First-principles data

Formula  Space group  System  Theory  Remark  Result
Sr2AuBiO6  C2/m  neutral gold vacancy defect, 50-atom supercell  DSH  -  calculated largest gap near E_F 1.889 eV; calculated HOMO-LUMO gap 1.135 eV; total magnetic moment per cell 3 Bohr magnetons; largest local magnetic moment (spin contribution) 0.767 Bohr magnetons
SrMgIn2Al  I-4m2  neutral Sr-on-In antisite, 25-atom cell  r2SCAN+SOC  -  average DOS within approximately ±0.4 eV of the Fermi level 0.318 states/eV per atom
Mg3MnO4  Pmmm  fluorine atom occupying an oxygen lattice site (site 1 of 3), substitution level 1/16  DFT-HSE06  doubtful  total magnetic moment per cell 0.250 Bohr magnetons; largest local magnetic moment (spin contribution) 4.530 Bohr magnetons
NbSi2  P3_112  tungsten atom occupying a niobium lattice site, substitution level 1/9  DFT-PBEsol  -  ΔE_sub 0.78 eV
In2Al4N3P3  Cm  -  r2SCAN+D4  -  enthalpy of formation -0.45 eV/atom
Y2Co2IrRh  C2/m  -  MACE-MPA-0 (machine-learned potential)  not the ground state  transverse sound velocity v_t of the polycrystalline aggregate 2.143 km/s; Θ_D (elastic) 279.1 K
Ti5In2Sn(100) surface  I4/mmm  6.2 Å thick layer  DFT (LDA)  doubtful: it includes the strain energy of another functional's geometry  surface energy γ 1.73 J m⁻²
Sc2HfO5  Cmcm  -  SevenNet-l3i5+D3(BJ) (machine-learned potential)  -  Θ_D (elastic) 470.4 K
portlandite (CaH2O2)  -  neutral calcium interstitial, vs. pure elements, 70 atoms/cell  PET-OMat-S+D3(BJ) (machine-learned potential)  -  defect formation enthalpy ΔH_f -1.17 eV
TiTaSi  P31m  Ge substituting for Si (6-fold site), 1 in 9  DFT-HSE06  doubtful: the average over energy may be far from the value at the Fermi level itself, and can even change the other way  average DOS within approximately ±0.4 eV of the Fermi level 0.560 states/eV per atom
Zr4HfTaMo2C8  C2/m  -  rMS-RPBEl  -  average DOS within approximately ±0.4 eV of the Fermi level 0.333 states/eV per atom
Mg4Rh7As6  Im-3m  neutral magnesium on the arsenic site, vs. pure elements, 34 atoms/cell  DFT (LDA)  doubtful: it includes the strain energy of another functional's geometry  defect formation enthalpy ΔH_f 0.59 eV
Ca2Pd3Sb4  I4/mmm  neutral Sb vacancy (next to 2 Pd), 36-atom cell, from the pure elements  DFT-r2SCAN  -  defect formation enthalpy ΔH_f 0.99 eV
W2OF8  C2/m  neutral fluorine vacancy defect (site 3 of 3), vs. pure elements, 33 atoms/cell  DFT-HSE06  doubtful: it includes the strain energy of another functional's geometry  defect formation enthalpy ΔH_f 4.96 eV
Ba3W2O9  R-3c  antimony atom occupying a tungsten lattice site, substitution level 1/4  r2SCAN+rVV10  -  total magnetic moment per cell 1 Bohr magnetons; largest local magnetic moment (spin contribution) 0.154 Bohr magnetons
Pd2In3  P-3m1  Ni substituting for In (6-fold site), 1 in 18  DFT-HSE06  doubtful  ΔE_sub 1.80 eV